Simulation summary

[SevenNet-l3i5 (machine-learned potential)] AuCuIn (Cmcm): ΔEf = -0.06 eV per atom
[PBEsol] GaIr4Sr2Zr2 (C2/m) (remark: doubtful: it includes the strain energy of another functional's geometry): ΔEf = -0.42 eV per atom
[PBEsol] B4RuZn (Pmm2) (remark: doubtful: it includes the strain energy of another functional's geometry): ΔEf = 0.14 eV per atom
[PBEsol] AlSn3Zr5 (P63/mcm): ΔEf = -0.68 eV per atom
[rev-vdW-DF2] NiTiO2Br2 (Pmm2), sheet, 1 layer: ΔEf = -1.71 eV per atom
[vdW-DF] 3R-S2W (R3m), nanosheet, 1-layer slab: ΔEf = -0.89 eV per atom
[r²SCAN] Au3CuIn2Ni6 (Pmm2) (remark: doubtful: it includes the strain energy of another functional's geometry): ΔEf = 0.06 eV per atom
[PBEsol] CHf3N2 (I4/mmm) (remark: doubtful: it includes the strain energy of another functional's geometry): ΔEf = -1.70 eV per atom
[PBEsol+D3(BJ)] Al3BN4 (P-43m) (remark: doubtful: it includes the strain energy of another functional's geometry): ΔEf = -1.31 eV per atom
[revPBE] C3Ge5 (P-43m): ΔEf = 0.59 eV per atom
[revTPSS] GeNiPt3Si3 (Pm) (remark: doubtful: it includes the strain energy of another functional's geometry): ΔEf = -0.60 eV per atom
[PET-OMat-S (machine-learned potential)] NbS2 (P63/mmc), nanosheet, 1-layer slab (remark: doubtful: it includes the strain energy of another functional's geometry): ΔEf = -1.02 eV per atom
[PBEsol] HfTi3 (P63/mmc): ΔEf = 0.02 eV per atom
[PET-MAD-S 1.6 (machine-learned potential)] CsLaTe3Zn (Cmcm): ΔEf = -1.40 eV per atom
[PET-OMAD-S (machine-learned potential)] C2HfSi (R3m): ΔEf = 0.00 eV per atom
[PBEsol] LuO3S3Y3 (Pm): ΔEf = -2.84 eV per atom